DFT results

- zinc-blende GaAs (F4̄3m), Ptᵢ, defect charge of 0: r2SCAN Bader charge of one As atom 4.7 Å from the defect center -0.64 e